tetragonal BeGa2Se4 (I-42m)
functional: DD-r2SCANH with spin-orbit coupling
excess of the least direct gap over the band gap by DD-r2SCANH: 0.00 eV

orthorhombic Tl3NbS4 (Pnma)
functional: DD-r2SCANH with spin-orbit coupling
excess of the least direct gap over the band gap by DD-r2SCANH: 0.07 eV

HgZn3O4 (C2)
functional: DD-r2SCANH with spin-orbit coupling
excess of the least direct gap over the band gap by DD-r2SCANH: 0.08 eV

tetragonal ordered Mg0.75Zn0.25S (I-42m)
functional: DD-r2SCANH with spin-orbit coupling
excess of the least direct gap over the band gap by DD-r2SCANH: 0.00 eV

bixbyite indium(III) oxide (Ia-3)
functional: DD-r2SCANH with spin-orbit coupling
excess of the least direct gap over the band gap by DD-r2SCANH: 0.00 eV

orthorhombic Ba2CO4 (Pnma)
functional: DD-r2SCANH with spin-orbit coupling
excess of the least direct gap over the band gap by DD-r2SCANH: 0.02 eV

tetragonal silver(I,III) oxide (I41/a)
functional: DD-r2SCANH with spin-orbit coupling
excess of the least direct gap over the band gap by DD-r2SCANH: 0.21 eV

Li2HgSiC2 (I-42d)
functional: DD-r2SCANH with spin-orbit coupling
excess of the least direct gap over the band gap by DD-r2SCANH: 0.00 eV

AgCu2TaSe4 (Pma2)
functional: DD-r2SCANH with spin-orbit coupling
excess of the least direct gap over the band gap by DD-r2SCANH: 0.09 eV

tetragonal Na6HgTe3 (I4/mmm)
functional: DD-r2SCANH with spin-orbit coupling
excess of the least direct gap over the band gap by DD-r2SCANH: 0.00 eV

monoclinic GaSnF7 (P21)
functional: DD-r2SCANH with spin-orbit coupling
excess of the least direct gap over the band gap by DD-r2SCANH: 0.00 eV

tetragonal zinc silicate (I-42d)
functional: DD-r2SCANH with spin-orbit coupling
excess of the least direct gap over the band gap by DD-r2SCANH: 0.07 eV

trigonal BaCaMg4N4 (P-3m1)
functional: DD-r2SCANH with spin-orbit coupling
excess of the least direct gap over the band gap by DD-r2SCANH: 0.34 eV

MgZnSeS (P3m1)
functional: DD-r2SCANH with spin-orbit coupling
excess of the least direct gap over the band gap by DD-r2SCANH: 0.00 eV

Mg2W3O8 (P63mc)
functional: DD-r2SCANH with spin-orbit coupling
excess of the least direct gap over the band gap by DD-r2SCANH: 0.07 eV

rhombohedral KSiB3 (R-3m)
functional: DD-r2SCANH
excess of the least direct gap over the band gap by DD-r2SCANH: 0.05 eV